formula & system & functional & remark & result \\
\hline
SiO$_{2}$-on-Si(001) system compressed by 1.5% along both in-plane axes & Si vacancy (charge +1; spin moment 1 μB; 2.1 Å into the Si from the interface; nearest its centre are Si at 1.3 Å, Si at 2.0 Å and O at 2.2 Å) in a stack & PBEsol on HSE06 geometries & atoms' shifts narrowly missed their lab check; one small model of the interface & defect-induced Si 2p core-level binding-energy shift without final-state effects, for an individual atom 3.5 Å from the defect centre 0.45 eV; defect-induced Si 2p core-level binding-energy shift without final-state effects, for an individual atom 3.6 Å from the defect centre 0.46 eV; defect-induced Si 2p core-level binding-energy shift without final-state effects, for an individual atom 3.7 Å from the defect centre 0.29 eV; defect-induced Si 2p core-level binding-energy shift without final-state effects, for an individual atom 3.8 Å from the defect centre 0.21 eV; defect-induced Si 2p core-level binding-energy shift without final-state effects, for an individual atom 3.9 Å from the defect centre 0.32 eV; defect-induced O 1s core-level binding-energy shift without final-state effects, for an individual atom 4.0 Å from the defect centre 0.21 eV \\
Si3N4 on the polar faces of GaN & Si dangling bond (backed by three N) (charge 0; spin moment 1 μB; 5.1 Å into the amorphous Si3N4 from the interface at the N face (000-1) of GaN; nearest its centre are Si at 0.0 Å, N at 1.7 Å and N at 1.7 Å) in a stack & PBEsol on HSE06 geometries & atoms' shifts narrowly missed their lab check; one small model of the interface & defect-induced Si 2p core-level binding-energy shift without final-state effects, for an individual atom 3.0 Å from the defect centre 0.03 eV; defect-induced N 1s core-level binding-energy shift without final-state effects, for an individual atom 3.0 Å from the defect centre 0.01 eV; defect-induced N 1s core-level binding-energy shift without final-state effects, for an individual atom 3.1 Å from the defect centre 0.02 eV; defect-induced initial-state Si 2p binding-energy shift averaged over 2 atoms 3.1 Å from the defect center -0.01 eV; defect-induced N 1s core-level binding-energy shift without final-state effects, for an individual atom 3.4 Å from the defect centre 0.03 eV; defect-induced N 1s core-level binding-energy shift without final-state effects, for an individual atom 3.5 Å from the defect centre -0.01 eV \\
SiO$_{2}$ on the (0001) and (000-1) surfaces of 4H-SiC & O vacancy with added F (charge +1; 0.9 Å into the amorphous SiO2 from the interface at the Si face (0001) of 4H-SiC; nearest its centre are F at 0.0 Å, Si at 1.7 Å and Si at 1.8 Å) in a stack & PBEsol on HSE06 geometries & atoms' shifts narrowly missed their lab check; one small model of the interface & defect-induced Si 2p core-level binding-energy shift without final-state effects, for an individual atom 1.7 Å from the defect centre 1.64 eV; defect-induced Si 2p core-level binding-energy shift without final-state effects, for an individual atom 1.8 Å from the defect centre 1.35 eV; defect-induced O 1s core-level binding-energy shift without final-state effects, for an individual atom 2.5 Å from the defect centre 1.12 eV; defect-induced O 1s core-level binding-energy shift without final-state effects, for an individual atom 2.6 Å from the defect centre 1.09 eV; defect-induced O 1s core-level binding-energy shift without final-state effects, for an individual atom 2.7 Å from the defect centre 1.07 eV; defect-induced C 1s core-level binding-energy shift without final-state effects, for an individual atom 2.8 Å from the defect centre 0.75 eV \\
SiO$_{2}$ on polar GaN surfaces & O vacancy with added F (charge +1; 1.0 Å into the amorphous SiO2 from the interface at the Ga face (0001) of GaN; nearest its centre are F at 0.0 Å, Si at 1.7 Å and Ga at 2.1 Å) in a stack & PBEsol on HSE06 geometries & atoms' shifts narrowly missed their lab check; one small model of the interface & defect-induced Si 2p core-level binding-energy shift without final-state effects, for an individual atom 1.7 Å from the defect centre 1.12 eV; defect-induced Ga 2p core-level binding-energy shift without final-state effects, for an individual atom 2.1 Å from the defect centre 0.84 eV; defect-induced O 1s core-level binding-energy shift without final-state effects, for an individual atom 2.5 Å from the defect centre 0.60 eV; defect-induced initial-state O 1s binding-energy shift averaged over 2 atoms 2.6 Å from the defect center 0.83 eV; defect-induced N 1s core-level binding-energy shift without final-state effects, for an individual atom 2.8 Å from the defect centre 1.16 eV; defect-induced N 1s core-level binding-energy shift without final-state effects, for an individual atom 3.0 Å from the defect centre 0.52 eV \\